Calculated properties

Crystal & Symmetry & Case & Method & Remark & Result \\
\hline
clean NiSi(010) (Pnma setting, b the shortest axis) & - & Si atom (bonded to O and 3 C) of intact adsorbed SiMe3(OH), adsorbate coverage of 0.89 per nm² & r2SCAN on r2SCAN+rVV10 geometries & the thin slab distorts; the surface is metastable, as it has a lower form & ground-state partial charge on Si from Bader analysis 2.88 e \\
bare Cu(111) surface & - & Si atom (bonded to 2 O and 2 C) of intact adsorbed SiMe2(OMe)2, adsorbate coverage of 1.14 per nm² & r2SCAN on r2SCAN+rVV10 geometries & - & ground-state partial charge on Si from Bader analysis 2.99 e \\
bare InP(110) & - & Si atom (bonded to 2 N and 2 C) of intact adsorbed SiMe2(NMe2)2, coverage 0.68 per nm² & r2SCAN on r2SCAN+rVV10 geometries & - & ground-state partial charge on Si from Bader analysis 2.93 e; final-state partial charge on Si from Bader analysis, including the charge of the core hole 2.37 e; adsorbate Bader electron gain in the core-hole state (overstates charge transfer) 0.14 \\
HfZrO4 & Pc & Si on Hf's site next to Sr on Hf's site, polar orthorhombic phase, Hf and Zr in alternate (001) planes, charge -2, atom: Si with 4 O at 1.66 to 1.72 Å, part of the defect & r²SCAN & - & ground-state q_Bader(Si) 3.16 e \\
HfB2 & No. 191 & Si diffusion via vacancies, replacing hafnium, with a hafnium-site vacancy as its partner & r²SCAN & - & QB(Si, TS) from Bader charge analysis 0.52 e; μ(Si) at the transition state 0 μB; transition-state relaxation volume 1.9 Å^3; minimum Si-B distance at the transition state 2.19 angstrom; minimum Si-Hf distance at the transition state 2.55 angstrom \\
Si(111)-2×2 with adatoms plus rest atoms, clean & - & surface Si atom (bonded to 4 Si; 2.0 Å below the adsorbate-free surface's top heavy atom; one of 2 alike) beside reacted BCl3 (split into BCl2 (on Si) and Cl (on Si)), adsorbate coverage of 0.65 per nm² & r2SCAN on r2SCAN+rVV10 geometries & the real surface's full reconstruction is left out; other products may be lower & ground-state partial charge on Si from Bader analysis 0.02 e; final-state partial charge on Si from Bader analysis, including the charge of the core hole -1.46 e; initial-state Si 2p3/2 CLS range over like atoms (max − min) 0.10 eV \\
CuAu-I ordered InGaAs2 & No. 115 & Si–Zn defect pair (SiGa–ZnGa), In and Ga in alternate (001) planes (the real alloy is mostly random), charge 0, atom: Si with 4 As at 2.37 to 2.41 Å, part of the defect & r²SCAN & - & ground-state q_Bader(Si) 1.16 e \\
4H-SiC & - & Sc–vacancy defect pair (ScSi–VC), 4H polytype, charge -1, on the C site with 4 Si at 1.88 to 1.90 Å and the Si site with 4 C at 1.88 to 1.89 Å, atom: Si with 3 C at 1.90 to 1.91 Å, 1.9 Å from the defect & r²SCAN & the ground state's spin is unsure; the vacancy's electrons may be shared out unevenly & ground-state q_Bader(Si) 1.62 e; Δq_Bader(Si) relative to the pristine bulk -1.11 e \\
clean C54 TiSi2(001) surface & - & surface Si atom (bonded to 2 Si and 4 Ti, and to C of the adsorbate; 0.2 Å above the adsorbate-free surface's top heavy atom) beside intact adsorbed CH3, adsorbate coverage of 0.64 per nm² & r2SCAN on r2SCAN+rVV10 geometries & the thin slab distorts; the surface is metastable, as it has a lower form & ground-state partial charge on Si from Bader analysis 0.18 e; final-state partial charge on Si from Bader analysis, including the charge of the core hole -0.52 e \\
ZrN & Fm-3m & added Si atom, having taken the site of one N, which it pushed off & r²SCAN & - & Si Bader charge -0.62 e; local magnetic moment on Si 0 μB; relaxation volume ΔV_rel 22.5 Å^3; closest Si-N contact 1.72 angstrom \\
bare Co(0001) surface & - & Si atom (in SiH2; bonded to 2 H, and to 3 Co of the surface) of the adsorbed product of the step SiH2Cl* → SiH2* + Cl* (earlier: SiH2Cl2 dissociates at its bond to Cl), adsorbate coverage of 1.19 per nm² & r2SCAN on r2SCAN+rVV10 geometries & the product may have lower forms & ground-state partial charge on Si from Bader analysis 1.30 e; final-state partial charge on Si from Bader analysis, including the charge of the core hole 0.22 e; adsorbate Bader electron gain in the core-hole state (overstates charge transfer) 1.45 \\
bare β-Si3N4(10-10) & - & surface Si atom (bonded to 3 N, and to Cl of the adsorbate; 0.3 Å above the adsorbate-free surface's top heavy atom) beside intact adsorbed SiH2Cl2, coverage 0.76 per nm² & r2SCAN on r2SCAN+rVV10 geometries & at best metastable, as a reacted form is lower & ground-state partial charge on Si from Bader analysis 3.03 e; final-state partial charge on Si from Bader analysis, including the charge of the core hole 2.88 e \\
bare Pt(111) surface & - & Si atom (bonded to 3 C and Cl) of intact adsorbed SiMe3Cl, adsorbate coverage of 0.94 per nm² & r2SCAN on r2SCAN+rVV10 geometries & at best metastable, as a reacted form is lower & ground-state partial charge on Si from Bader analysis 2.79 e; final-state partial charge on Si from Bader analysis, including the charge of the core hole 1.87 e; adsorbate Bader electron gain in the core-hole state (overstates charge transfer) 0.38 \\
hydroxylated α-Al2O3(0001) surface with 5.1 terminal and 5.1 bridging OH groups per nm² & - & Si atom (in C3H9Si; bonded to 3 C, and to O of the surface) of reacted SiMe3Cl (split into C3H9Si (on O) and Cl (on Al)), adsorbate coverage of 0.73 per nm² & r2SCAN on r2SCAN+rVV10 geometries & other products may be lower & ground-state partial charge on Si from Bader analysis 2.88 e; final-state partial charge on Si from Bader analysis, including the charge of the core hole 2.10 e; adsorbate Bader electron gain in the core-hole state (overstates charge transfer) 0.21 \\
Ir(111), with a quarter layer of O in fcc hollows (2×2) & - & Si atom (bonded to F and 3 C) of intact adsorbed SiMe3F, coverage 0.98 per nm² & r2SCAN on r2SCAN+rVV10 geometries & the hole is probably overscreened in this small cell & final-state partial charge on Si from Bader analysis, including the charge of the core hole 2.17 e; adsorbate Bader electron gain in the core-hole state (overstates charge transfer) 0.24 \\
bare MgO(100) & - & Si atom (bonded to 3 H and N, and to O of the surface) of intact adsorbed SiH3(NMe2), coverage 0.71 per nm² & r2SCAN on r2SCAN+rVV10 geometries & - & ground-state partial charge on Si from Bader analysis 2.87 e; final-state partial charge on Si from Bader analysis, including the charge of the core hole 2.29 e; adsorbate Bader electron gain in the core-hole state (overstates charge transfer) 0.29 \\
clean β-Ga2O3(010) surface & - & Si atom (in SiH2; bonded to 2 H, and to 2 O of the surface) of reacted SiH2I2 (split into SiH2 (on O) and 2 × I (on Ga)), adsorbate coverage of 0.73 per nm² & r2SCAN on r2SCAN+rVV10 geometries & the surface is metastable, as it has a lower form; other products may be lower & ground-state partial charge on Si from Bader analysis 2.92 e; final-state partial charge on Si from Bader analysis, including the charge of the core hole 2.50 e; adsorbate Bader electron gain in the core-hole state (overstates charge transfer) 0.47 \\
ZrB2 & No. 191 & substitutional Si impurity at the Zr site (SiZr) & r²SCAN & - & Si Bader charge 0.91 e; local magnetic moment on Si 0 μB; relaxation volume ΔV_rel -3.2 Å^3; closest Si-B contact 2.29 angstrom \\
Si0.5Ge0.5(100)-(2×1), with one H on each dimer atom & - & Si atom (in Cl5Si2; bonded to 2 Cl and Si, and to Si of the surface) of the adsorbed product of the step Si-H* + Si2Cl6 → Si-Si(SiCl3)Cl2* + HCl (SiCl3 = trichlorosilyl), coverage 0.82 per nm² & r2SCAN on r2SCAN+rVV10 geometries & one random arrangement of the alloy; the product may have lower forms & ground-state partial charge on Si from Bader analysis 1.34 e; final-state partial charge on Si from Bader analysis, including the charge of the core hole 0.33 e; adsorbate Bader electron gain in the core-hole state (overstates charge transfer) 0.59 \\
alpha-quartz SiO2 & P3221 & C on O's site next to interstitial K, charge -1, atom: Si with 3 O at 1.64 to 1.68 Å and 1 C at 1.75 Å, part of the defect & r²SCAN & - & ground-state q_Bader(Si) 3.08 e; Δq_Bader(Si) relative to the pristine bulk -0.15 e \\
Ge(100)-(2×1), with one OH and one H on each dimer, and every OH on the same side of the row & - & Si atom (in Cl5Si2; bonded to 2 Cl and Si, and to O of the surface) of the adsorbed product of the step O-H* + Si2Cl6 → O-Si(SiCl3)Cl2* + HCl (SiCl3 = trichlorosilyl), coverage 0.78 per nm² & r2SCAN on r2SCAN+rVV10 geometries & the product may have lower forms & ground-state partial charge on Si from Bader analysis 2.40 e; final-state partial charge on Si from Bader analysis, including the charge of the core hole 1.65 e; adsorbate Bader electron gain in the core-hole state (overstates charge transfer) 0.30 \\